Computed values

F on O's site in amorphous In-Ga-Zn oxide (In:Ga:Zn = 2:3:1), at an O site originally bonded to Ga at 1.84 Å, Ga at 1.85 Å, In at 2.16 Å
functional: HSE06 (relaxed in HSE06)
remark: a learned potential made the glass; not checked against measurements; one site in one model
Fermi level, counted upwards from the conduction band minimum, at which the ion takes two electrons and parts into a neutral O vacancy and a distant ion (charge +1): 0.40 eV

F on O's site in amorphous InGaZnO4 of low density (5.24 g/cm³), at an O site originally bonded to Ga at 1.80 Å, Ga at 1.87 Å, Zn at 1.95 Å
functional: HISS
remark: a learned potential made the glass; not checked against measurements; one site in one model; may include the glass's own relaxation
Fermi level, counted upwards from the conduction band minimum, at which the ion takes two electrons and parts into a neutral O vacancy and a distant ion (charge +1): 0.12 eV

one F atom replacing one O atom in amorphous Ga-Zn oxide (Ga:Zn atomic ratio 1:1), original O-site coordination: 1 Ga + 3 Zn at 1.83, 1.97, 2.07 and 2.31 Å, respectively
functional: HSE06 (relaxed in HSE06)
remark: a learned potential made the glass; not checked against measurements; one site in one model
Fermi level, counted upwards from the conduction band minimum, at which the ion takes two electrons and parts into a neutral O vacancy and a distant ion (charge +1): -0.07 eV

Cl occupying the oxygen site in amorphous 5:1:6 In-Ga-Zn oxide, on a fourfold-coordinated O site with Zn (1.94, 1.97, 2.03 Å) and In (2.10 Å) neighbors in the pristine host
functional: DD-PBE0
remark: a learned potential made the glass; not checked against measurements; one site in one model; includes a lasting rearrangement of the glass
Fermi level, counted upwards from the conduction band minimum, at which the ion takes two electrons and parts into a neutral O vacancy and a distant ion (charge +1): 0.75 eV

F on O's site in amorphous Ga-Zn oxide (Ga:Zn = 2:1), at an O site originally bonded to Ga at 1.84 Å, Ga at 1.88 Å, Zn at 1.96 Å
functional: DD-PBE0
remark: a learned potential made the glass; not checked against measurements; one site in one model; includes a lasting rearrangement of the glass
Fermi level, counted upwards from the conduction band minimum, at which the ion takes two electrons and parts into a neutral O vacancy and a distant ion (charge +1): -0.23 eV

F on O's site in amorphous In-Ga-Zn oxide (In:Ga:Zn = 2:1:2), at an O site originally bonded to Ga at 1.78 Å, Ga at 1.91 Å, In at 2.15 Å
functional: HISS
remark: a learned potential made the glass; not checked against measurements; one site in one model
Fermi level, counted upwards from the conduction band minimum, at which the ion takes two electrons and parts into a neutral O vacancy and a distant ion (charge +1): 0.43 eV

Cl occupying the oxygen site in amorphous 3:1:1 In-Ga-Zn oxide, O site, d(O–In) = 2.10, 2.18, 2.23, 2.40 Å in the pristine structure
functional: HSE06 (relaxed in HSE06)
remark: a learned potential made the glass; not checked against measurements; one site in one model; includes a lasting rearrangement of the glass
Fermi level, counted upwards from the conduction band minimum, at which the ion takes two electrons and parts into a neutral O vacancy and a distant ion (charge +1): 1.39 eV

F on O's site in amorphous In-Ga-Zn oxide (In:Ga:Zn = 1:1:2), at an O site originally bonded to Zn at 1.94 Å, Zn at 2.00 Å, In at 2.12 Å, Ga at 2.14 Å
functional: DD-PBE0
remark: a learned potential made the glass; not checked against measurements; one site in one model; includes a lasting rearrangement of the glass
Fermi level, counted upwards from the conduction band minimum, at which the ion takes two electrons and parts into a neutral O vacancy and a distant ion (charge +1): -0.13 eV

F on O's site in amorphous In-Ga-Zn oxide (In:Ga:Zn = 3:2:1), at an O site originally bonded to Ga at 2.00 Å, In at 2.15 Å, In at 2.17 Å, In at 2.23 Å
functional: HISS
remark: a learned potential made the glass; not checked against measurements; one site in one model
Fermi level, counted upwards from the conduction band minimum, at which the ion takes two electrons and parts into a neutral O vacancy and a distant ion (charge +1): 0.78 eV

F occupying the oxygen site in amorphous 1:3:2 In-Ga-Zn oxide, original local environment of the O site: 1 Ga at 1.79 Å, 2 Zn at 1.94 and 2.10 Å, 1 In at 2.41 Å
functional: HSE06 (relaxed in HSE06)
remark: a learned potential made the glass; not checked against measurements; one site in one model
Fermi level, counted upwards from the conduction band minimum, at which the ion takes two electrons and parts into a neutral O vacancy and a distant ion (charge +1): -0.06 eV

F on O's site in amorphous In-Ga oxide (In:Ga = 1:5), mean over sites
functional: HSE06 (relaxed in HSE06)
remark: a learned potential made the glass; not checked against measurements
Fermi level, counted upwards from the conduction band minimum, at which the ion takes two electrons and parts into a neutral O vacancy and a distant ion (charge +1): 0.36 eV